Computed values

Within DFT-PBEsol, Cu2Bi (P63/mmc) is found to have a density of states N(E) averaged over approximately E_F ± 0.2 eV of 0.375 states/eV per atom.
cubic Mo₃V (Fm3̄m) (5 GPa) was studied in DFT-PBEsol, where its density of states N(E) averaged over approximately E_F ± 0.2 eV equals 0.526 states/eV per atom and its average Fermi velocity equals 6.510 10⁵ m/s.